First-principles data

| crystal | symmetry | system | functional | remark | formation energy [eV] |
|---|---|---|---|---|---|
| Cd1 Na2 O4 Si1 | C222_1 | V(O)× (site 2 of 2), vs. pure elements, 32 atoms/cell | DFT-r2SCAN | - | 4.7 |
| Ge1 O6 Si2 | C2 | V(O)× (site 1 of 3), vs. pure elements, 36 atoms/cell | DFT-PBEsol | doubtful | 4.0 |
| normal spinel magnesium indate | - | H(i)×, vs. pure elements, 28 atoms/cell | DFT-PBE | - | 1.3 |
| r-TiAl2 | - | C(i)×, 24-atom simulation cell, Al-rich chemical potentials | DFT (LDA) | doubtful: it includes the strain energy of another functional's geometry | 0.0 |
| hcp copper | - | N(i)×, in-plane strain: +2% biaxial, plane: (0001), cell size: 36 atoms, μi = μi(pure element) | PET-MAD-S 1.6 (machine-learned potential) | - | 1.6 |
| wurtzite aluminium nitride | P6_3mc | N(i)×, 36-atom simulation cell, N-rich chemical potentials | DFT (LDA) | doubtful: it includes the strain energy of another functional's geometry | 3.9 |
| Sn4S5Se3 | Cm | neutral Se vacancy (site 2 of 2), 24-atom cell, from the pure elements | DFT-PBEsol | - | 1.4 |
| ordered Mg0.75Cd0.25Cu2 | P-4m2 | Cu(Mg)× (next to 12 Cu and 4 Mg), vs. pure elements, 24 atoms/cell | DFT-PBEsol | - | 0.9 |
| Ge8 S2 Se3 Te3 | Pm | V(Se)× (site 2 of 3), vs. pure elements, 32 atoms/cell | DFT (LDA) | doubtful: it includes the strain energy of another functional's geometry | 2.5 |
| GaAl3B2N6 | Cm | neutral N vacancy (site 6 of 6), 36-atom cell, from the pure elements | DFT (LDA) | doubtful: it includes the strain energy of another functional's geometry | 6.8 |
| Al1 C1 Si1 Ta1 | R3m | V(Ta)×, vs. pure elements, 28 atoms/cell | MACE-MPA-0 (machine-learned potential) | - | 2.6 |
| La2 O9 Si3 | P6_3/m | O(i)×, vs. pure elements, 28 atoms/cell | DFT-PBE | doubtful: it includes the strain energy of another functional's geometry | 1.5 |